First-principles data

r²SCAN predicts that F_O-F_O in alpha-Al2O3 (space group R-3c, rhombohedral) (defect charge of -2) (remark: such values missed their lab check) has an initial-state O 1s binding-energy shift from the perfect crystal (one atom 2.5 Å from the defect's centre) of -0.99 eV, an initial-state O 1s binding-energy shift from the perfect crystal (one atom 2.6 Å from the defect's centre) of -2.01 eV, an initial-state O 1s binding-energy shift from the perfect crystal (mean over 2 atoms 3.2 Å from the defect's centre, the 3rd highest in value of 3 sorts there) of -1.00 eV, an initial-state O 1s binding-energy shift from the perfect crystal (one atom 3.2 Å from the defect's centre, the 2nd highest in value of 3 sorts there) of -0.85 eV, an initial-state O 1s binding-energy shift from the perfect crystal (one atom 3.2 Å from the defect's centre, the highest in value of 3 sorts there) of -0.71 eV and an initial-state O 1s binding-energy shift from the perfect crystal (one atom 3.5 Å from the defect's centre) of -0.68 eV.
r²SCAN predicts that Cl on O's site next to interstitial O in monoclinic ZrO2 (space group P21/c) (charge -1, on the O site with 3 Zr at 2.05 to 2.16 Å) (remark: such values missed their lab check) has an initial-state O 1s binding-energy shift from the perfect crystal (mean over 2 atoms 3.2 Å from the defect's centre) of -0.33 eV, an initial-state O 1s binding-energy shift from the perfect crystal (one atom 3.3 Å from the defect's centre) of -0.31 eV, an initial-state O 1s binding-energy shift from the perfect crystal (one atom 3.8 Å from the defect's centre) of -0.25 eV, an initial-state O 1s binding-energy shift from the perfect crystal (one atom 3.9 Å from the defect's centre) of -0.23 eV, an initial-state O 1s binding-energy shift from the perfect crystal (one atom 4.9 Å from the defect's centre) of -0.30 eV and an initial-state O 1s binding-energy shift from the perfect crystal (one atom 5.6 Å from the defect's centre) of -0.28 eV.
r²SCAN gives Zn on Ti's site in anatase TiO2 (space group I41/amd) (charge -2) (remark: such values missed their lab check) an initial-state O 1s binding-energy shift from the perfect crystal (mean over 4 atoms 2.0 Å from the defect's centre) of -0.34 eV, an initial-state O 1s binding-energy shift from the perfect crystal (mean over 2 atoms 2.2 Å from the defect's centre) of -0.48 eV and an initial-state O 1s binding-energy shift from the perfect crystal (one atom 3.9 Å from the defect's centre) of -0.14 eV.
r²SCAN predicts that Ni_i in monoclinic HfO2 (space group P21/c, monoclinic) (defect charge of +2) (remark: such values missed their lab check) has an initial-state O 1s binding-energy shift from the perfect crystal (mean over 4 atoms 1.9 Å from the defect's centre) of 1.35 eV, an initial-state O 1s binding-energy shift from the perfect crystal (mean over 2 atoms 2.7 Å from the defect's centre) of 0.41 eV, an initial-state O 1s binding-energy shift from the perfect crystal (mean over 2 atoms 3.1 Å from the defect's centre) of 0.49 eV, an initial-state O 1s binding-energy shift from the perfect crystal (one atom 3.4 Å from the defect's centre) of 0.41 eV and an initial-state O 1s binding-energy shift from the perfect crystal (mean over 2 atoms 4.1 Å from the defect's centre) of 0.58 eV.
r²SCAN gives Si_Hf-V_O in ZrHfO4 (space group Pc, monoclinic) (polar o-phase, (001) planes stacked Hf/Zr/Hf/Zr, q = -2, O site with 2 × d(Hf–O) of 2.04–2.13 Å and 1 × d(Zr–O) of 2.17 Å) (remark: such values missed their lab check) an initial-state O 1s binding-energy shift from the perfect crystal (one atom 1.9 Å from the defect's centre) of 0.35 eV, an initial-state O 1s binding-energy shift from the perfect crystal (one atom 2.1 Å from the defect's centre) of 0.22 eV, an initial-state O 1s binding-energy shift from the perfect crystal (one atom 2.8 Å from the defect's centre, the lower in value of 2 sorts there) of -0.90 eV, an initial-state O 1s binding-energy shift from the perfect crystal (one atom 2.8 Å from the defect's centre, the higher in value of 2 sorts there) of -0.80 eV, an initial-state O 1s binding-energy shift from the perfect crystal (one atom 2.9 Å from the defect's centre) of -0.09 eV and an initial-state O 1s binding-energy shift from the perfect crystal (one atom 3.1 Å from the defect's centre) of -0.84 eV.
r²SCAN gives F_i-F_i in ZnGaInO4 (space group P2/m, monoclinic) (q = -2 defect on the O lattice site having 2 Ga at d = 1.90 Å and 2 Zn at d = 1.99–2.34 Å, Ga/Zn row-ordered model) (remark: such values missed their lab check) an initial-state O 1s binding-energy shift from the perfect crystal (one atom 3.5 Å from the defect's centre, the lower in value of 2 sorts there) of -1.01 eV, an initial-state O 1s binding-energy shift from the perfect crystal (one atom 3.5 Å from the defect's centre, the higher in value of 2 sorts there) of -0.90 eV and an initial-state O 1s binding-energy shift from the perfect crystal (one atom 3.6 Å from the defect's centre) of -0.84 eV.
r²SCAN gives V_Ge in alpha-quartz GeO2 (space group P3121, trigonal) (defect charge of -2) (remark: such values missed their lab check) an initial-state O 1s binding-energy shift from the perfect crystal (one atom 1.3 Å from the defect's centre) of 0.44 eV, an initial-state O 1s binding-energy shift from the perfect crystal (one atom 2.2 Å from the defect's centre) of -2.30 eV, an initial-state O 1s binding-energy shift from the perfect crystal (one atom 2.3 Å from the defect's centre) of 0.56 eV, an initial-state O 1s binding-energy shift from the perfect crystal (one atom 2.8 Å from the defect's centre) of -1.25 eV, an initial-state Ge 2p binding-energy shift from the perfect crystal (one atom 2.9 Å from the defect's centre) of -0.65 eV and an initial-state O 1s binding-energy shift from the perfect crystal (one atom 3.0 Å from the defect's centre) of -2.14 eV.
r²SCAN gives P on Si's site in Si2N2O (space group Cmc21) (charge -1) (remark: such values missed their lab check) an initial-state O 1s binding-energy shift from the perfect crystal (one atom 1.5 Å from the defect's centre) of -0.23 eV, an initial-state N 1s binding-energy shift from the perfect crystal (mean over 2 atoms 1.6 Å from the defect's centre) of -0.43 eV, an initial-state N 1s binding-energy shift from the perfect crystal (one atom 2.4 Å from the defect's centre) of -3.27 eV, an initial-state Si 2p binding-energy shift from the perfect crystal (mean over 2 atoms 2.8 Å from the defect's centre) of -0.50 eV, an initial-state Si 2p binding-energy shift from the perfect crystal (mean over 2 atoms 3.0 Å from the defect's centre, the lower in value of 2 sorts there) of -0.52 eV and an initial-state Si 2p binding-energy shift from the perfect crystal (one atom 3.0 Å from the defect's centre, the higher in value of 2 sorts there) of -0.43 eV.
r²SCAN gives Ge on In's site next to interstitial F in bixbyite In2O3 (space group Ia-3) (charge 0, on the In site with 6 O at 2.18 Å) (remark: such values missed their lab check) an initial-state O 1s binding-energy shift from the perfect crystal (one atom 3.3 Å from the defect's centre) of 0.25 eV, an initial-state O 1s binding-energy shift from the perfect crystal (one atom 3.7 Å from the defect's centre) of -0.54 eV, an initial-state O 1s binding-energy shift from the perfect crystal (one atom 3.9 Å from the defect's centre) of 0.37 eV and an initial-state O 1s binding-energy shift from the perfect crystal (one atom 4.0 Å from the defect's centre) of -0.62 eV.
r²SCAN predicts that Si_Ga-H_i in beta-Ga2O3 (charge state 0, at the Ga site coordinated by 4 O at 1.84–1.87 Å) (remark: such values missed their lab check) has an initial-state O 1s binding-energy shift from the perfect crystal (mean over 2 atoms 1.8 Å from the defect's centre, the lower in value of 2 sorts there) of -0.05 eV, an initial-state O 1s binding-energy shift from the perfect crystal (one atom 1.8 Å from the defect's centre, the higher in value of 2 sorts there) of 0.09 eV, an initial-state O 1s binding-energy shift from the perfect crystal (one atom 2.5 Å from the defect's centre) of 0.16 eV, an initial-state O 1s binding-energy shift from the perfect crystal (one atom 2.7 Å from the defect's centre) of -0.12 eV, an initial-state O 1s binding-energy shift from the perfect crystal (one atom 2.8 Å from the defect's centre, the lower in value of 2 sorts there) of -0.23 eV and an initial-state O 1s binding-energy shift from the perfect crystal (one atom 2.8 Å from the defect's centre, the higher in value of 2 sorts there) of -0.12 eV.
r²SCAN predicts that Na on Cu's site in Cu2O (space group Pn-3m) (charge 0) (remark: such values missed their lab check) has an initial-state O 1s binding-energy shift from the perfect crystal (mean over 2 atoms 2.1 Å from the defect's centre) of -0.90 eV and an initial-state O 1s binding-energy shift from the perfect crystal (mean over 5 atoms 3.5 Å from the defect's centre) of 0.10 eV.
r²SCAN gives V_O-V_O in alpha-SnO (defect charge of +2) (remark: such values missed their lab check) an initial-state O 1s binding-energy shift from the perfect crystal (mean over 4 atoms 2.9 Å from the defect's centre) of 0.60 eV, an initial-state O 1s binding-energy shift from the perfect crystal (one atom 3.7 Å from the defect's centre) of 0.44 eV, an initial-state O 1s binding-energy shift from the perfect crystal (one atom 3.8 Å from the defect's centre) of 0.44 eV, an initial-state O 1s binding-energy shift from the perfect crystal (mean over 2 atoms 4.9 Å from the defect's centre) of 0.47 eV and an initial-state O 1s binding-energy shift from the perfect crystal (mean over 2 atoms 5.0 Å from the defect's centre) of 0.52 eV.
r²SCAN gives S_O-V_Si in alpha-quartz SiO2 (defect charge of -2) (remark: such values missed their lab check) an initial-state O 1s binding-energy shift from the perfect crystal (one atom 5.0 Å from the defect's centre) of -1.19 eV.
r²SCAN gives Ge on Hf's site in HfSiO4 (space group I41/amd) (charge -2) (remark: such values missed their lab check) an initial-state O 1s binding-energy shift from the perfect crystal (mean over 4 atoms 2.2 Å from the defect's centre) of -1.20 eV and an initial-state O 1s binding-energy shift from the perfect crystal (mean over 4 atoms 2.5 Å from the defect's centre) of -1.14 eV.
r²SCAN predicts that S_O-S_O in ZnO (defect charge of +2) (remark: such values missed their lab check) has an initial-state O 1s binding-energy shift from the perfect crystal (one atom 3.0 Å from the defect's centre, the lower in value of 2 sorts there) of 0.65 eV, an initial-state O 1s binding-energy shift from the perfect crystal (one atom 3.0 Å from the defect's centre, the higher in value of 2 sorts there) of 0.72 eV, an initial-state O 1s binding-energy shift from the perfect crystal (mean over 2 atoms 3.1 Å from the defect's centre) of 0.95 eV, an initial-state O 1s binding-energy shift from the perfect crystal (mean over 2 atoms 3.6 Å from the defect's centre) of 0.68 eV and an initial-state O 1s binding-energy shift from the perfect crystal (one atom 3.7 Å from the defect's centre) of 0.77 eV.
r²SCAN predicts that Ag_Sn in cassiterite (SnO2) (defect charge of +1) (remark: such values missed their lab check) has an initial-state O 1s binding-energy shift from the perfect crystal (mean over 2 atoms 2.0 Å from the defect's centre, the lower in value of 2 sorts there) of 1.02 eV, an initial-state O 1s binding-energy shift from the perfect crystal (mean over 4 atoms 2.0 Å from the defect's centre, the higher in value of 2 sorts there) of 1.10 eV, an initial-state O 1s binding-energy shift from the perfect crystal (mean over 4 atoms 3.6 Å from the defect's centre) of 0.31 eV and an initial-state O 1s binding-energy shift from the perfect crystal (mean over 2 atoms 4.6 Å from the defect's centre) of 0.43 eV.
r²SCAN predicts that Zn_Y in cubic Y2O3 (-1 charge state, on the 6-fold coordinated Y site (Y–O = 2.28 Å)) (remark: such values missed their lab check) has an initial-state O 1s binding-energy shift from the perfect crystal (mean over 3 atoms 2.2 Å from the defect's centre) of -0.48 eV and an initial-state O 1s binding-energy shift from the perfect crystal (mean over 3 atoms 2.3 Å from the defect's centre) of -0.51 eV.